Computed values

An O atom (bonded to 2 Ga and 1 Zn; 2.71 Å from the defect) at interstitial H (charge -1; as H on metal; nearest metals Ga at 1.9 Å, In at 1.9 Å, Ga at 3.2 Å, Ga at 3.2 Å and Ga at 3.4 Å) in InGaZnO$_{4}$ with an amorphous structure was studied in HSE06 on r²SCAN geometries (remark: such values missed their lab check; a learned potential made the glass; usually not the lowest form at this charge; includes a lasting rearrangement of the glass), where its ¹⁷O quadrupolar coupling constant C_Q equals 5.25 MHz. Within HSE06 on r²SCAN geometries, an O atom (bonded to 2 In and 2 Zn at 1.95 to 2.13 Å) in a-In–Ga–Zn–O with cation ratio In:Ga:Zn = 3:1:1 (defect-free quenched configuration #1) (remark: such values missed their lab check; a learned potential made the glass; the sign means little, as η is near 1) is found to have a ¹⁷O quadrupolar coupling constant C_Q of 3.17 MHz. An O atom (bonded to 2 In and 1 Ga at 1.83 to 2.17 Å) (the lower in coupling of 2 such) in indium gallium oxide (amorphous, 3 In per 1 Ga) (defect-free quenched configuration #2) was studied in LAK on r²SCAN geometries (remark: such values missed their lab check; a learned potential made the glass), where its ¹⁷O quadrupolar coupling constant C_Q equals 4.24 MHz. Within HSE06 on r²SCAN geometries, an O atom (bonded to 2 In and 1 Zn at 1.92 to 2.11 Å) in a-In–Ga–Zn–O with cation ratio In:Ga:Zn = 3:1:2 (defect-free quenched configuration #6) (remark: such values missed their lab check; a learned potential made the glass) is found to have a ¹⁷O quadrupolar coupling constant C_Q of 5.56 MHz. An O atom (bonded to 1 In, 1 Ga and 1 Zn; 3.37 Å from the defect) at an O vacancy (charge 0; the missing O was bonded to 3 In and 1 Ga; nearest metals Ga at 1.6 Å, In at 1.9 Å, In at 2.4 Å, In at 2.4 Å and Ga at 3.5 Å) in amorphous In-Ga-Zn oxide (In:Ga:Zn = 2:1:2) was studied in DFT (r2SCAN) (remark: such values missed their lab check; a learned potential made the glass), where its ¹⁷O quadrupolar coupling constant C_Q equals 4.32 MHz and its quadrupolar asymmetry parameter η$_{Q}$ equals 0.17. Within HSE06 on r²SCAN geometries, an O atom (bonded to 2 In and 1 Ga; 1.95 Å from the defect) at interstitial H (charge +1; as a hydroxyl; nearest metals Zn at 2.5 Å, Zn at 2.5 Å, In at 2.7 Å, Zn at 2.7 Å and In at 3.0 Å) in a-In–Ga–Zn–O with cation ratio In:Ga:Zn = 2:1:3 (remark: such values missed their lab check; a learned potential made the glass) is found to have a ¹⁷O quadrupolar coupling constant C_Q of 4.84 MHz. Within HSE06 on r²SCAN geometries, an O atom (bonded to 1 In, 2 Ga and 1 Zn; 3.45 Å from the defect) at interstitial H (charge -1; as H on metal; nearest metals Ga at 1.6 Å, In at 2.2 Å, Ga at 3.0 Å, Zn at 3.0 Å and Ga at 3.3 Å) in amorphous In-Ga-Zn oxide (In:Ga:Zn = 2:3:1) (remark: such values missed their lab check; a learned potential made the glass; usually not the lowest form at this charge; includes a lasting rearrangement of the glass) is found to have a ¹⁷O quadrupolar coupling constant C_Q of 4.37 MHz. An O atom (bonded to 2 Ga and 1 Zn; 2.70 Å from the defect) at interstitial H (charge -1; as a hydroxyl; nearest metals Zn at 2.4 Å, Ga at 2.5 Å, In at 2.5 Å, In at 3.0 Å and Ga at 3.2 Å) in a-In–Ga–Zn–O with cation ratio In:Ga:Zn = 2:2:1 was studied in LAK on r²SCAN geometries (remark: such values missed their lab check; a learned potential made the glass; it may ionize in a larger cell; metals trap two of the electrons, and in HSE06 such forms are almost never as stable as charge +1), where its ¹⁷O quadrupolar coupling constant C_Q equals 4.60 MHz. Within DFT (r2SCAN), an O atom (bonded to 3 In and 1 Zn; 3.15 Å from the defect) at an O vacancy holding one H (charge +1; as H on metal; the missing O was bonded to 1 In and 3 Zn; nearest metals Zn at 1.7 Å, In at 2.2 Å, Zn at 2.4 Å, Zn at 2.5 Å and In at 3.3 Å) in indium zinc oxide (amorphous, 1 In per 1 Zn) (remark: such values missed their lab check; a learned potential made the glass) is found to have a ¹⁷O quadrupolar coupling constant C_Q of 1.05 MHz and a quadrupolar asymmetry parameter η$_{Q}$ of 0.42. Within LAK on r²SCAN geometries, an O atom (of a hydroxyl; neighbours Ga at 2.05 Å (which has 5 O), Ga at 2.20 Å (4 O), In at 2.40 Å (7 O); H at 0.984 Å; 0.98 Å from the defect) at interstitial H (charge -1; as a hydroxyl; nearest metals Ga at 2.5 Å, Ga at 2.6 Å, Ga at 2.6 Å, Ga at 2.6 Å and In at 2.6 Å) in a-In–Ga–Zn–O with cation ratio In:Ga:Zn = 1:2:1 (remark: such values missed their lab check; a learned potential made the glass; metals trap two of the electrons, and in HSE06 such forms are almost never as stable as charge +1; the sign means little, as η is near 1) is found to have a ¹⁷O quadrupolar coupling constant C_Q of -4.81 MHz and a quadrupolar asymmetry parameter η$_{Q}$ of 0.96. An O atom (bonded to 3 Ga; 3.45 Å from the defect) at interstitial H (charge -1; as a hydroxyl; nearest metals Ga at 2.5 Å, Ga at 2.6 Å, Ga at 2.6 Å, Ga at 2.7 Å and Ga at 3.0 Å) in Ga$_{2}$O$_{3}$ with an amorphous structure was studied in LAK on r²SCAN geometries (remark: such values missed their lab check; a learned potential made the glass; metals trap two of the electrons, and in HSE06 such forms are almost never as stable as charge +1), where its ¹⁷O quadrupolar coupling constant C_Q equals 5.70 MHz. Within LAK on r²SCAN geometries, an O atom (bonded to 1 Ga and 2 Zn at 1.82 to 1.92 Å) in gallium zinc oxide (amorphous, 1 Ga per 2 Zn) (defect-free quenched configuration #1) (remark: such values missed their lab check; a learned potential made the glass) is found to have a ¹⁷O quadrupolar coupling constant C_Q of 4.60 MHz. An O atom (bonded to 2 Ga and 1 Zn; 2.46 Å from the defect) at interstitial H (charge -1; as H on metal; nearest metals Ga at 1.7 Å, Ga at 1.8 Å, Ga at 3.2 Å, Ga at 3.3 Å and Ga at 3.6 Å) in gallium zinc oxide (amorphous, 2 Ga per 1 Zn) was studied in HSE06 on r²SCAN geometries (remark: such values missed their lab check; a learned potential made the glass; usually not the lowest form at this charge; includes a lasting rearrangement of the glass), where its ¹⁷O quadrupolar coupling constant C_Q equals 4.99 MHz. Within r²SCAN with semicore states, an O atom (bonded to 4 In at 2.07 to 2.29 Å) in a-In–Ga–Zn–O with cation ratio In:Ga:Zn = 2:1:1 (defect-free quenched configuration #5) (remark: such values missed their lab check; a learned potential made the glass; the sign means little, as η is near 1) is found to have a ¹⁷O quadrupolar coupling constant C_Q of -1.64 MHz. Within LAK on r²SCAN geometries, an O atom (bonded to 4 In; 2.50 Å from the defect) at an O vacancy (charge +2; the missing O was bonded to 4 In; nearest metals In at 2.1 Å, In at 2.3 Å, In at 2.7 Å, In at 2.9 Å and In at 3.2 Å) in amorphous In-Ga-Zn oxide (In:Ga:Zn = 10:1:1) (remark: such values missed their lab check; a learned potential made the glass) is found to have a ¹⁷O quadrupolar coupling constant C_Q of -1.39 MHz.